[transition-state theory on rev-vdW-DF2//r²SCAN+rVV10 (no better than guessing on published processes)] bare Ru(0001) versus amorphous TiO2 with 4.1 OH per nm², initial uptake of tricarbonyl(trimethylenemethane)ruthenium after the inhibitor acetic acid (100 Pa; a layer with a one-molecule gap in each cell wherever it stays), precursor at 10 Pa (remark: this method missed its lab check on sticking probabilities; first steps on ideal surfaces, not a film's selectivity; one patch of a glass that a learned potential made; the limits are for a further step that takes 1 s or no time; this approach missed its lab check on selectivity; uptake on Ru(0001) is rough): lower bound on the base-10 logarithm of the uptake rate on Ru(0001) relative to TiO2 at 250 °C = -13.4, lower bound on the base-10 logarithm of the uptake rate on Ru(0001) relative to TiO2 at 350 °C = -11.2, upper limit of log10 of the uptake rate on Ru(0001) over that on TiO2 at 250 °C = -11.5, upper limit of log10 of the uptake rate on Ru(0001) over that on TiO2 at 350 °C = -7.6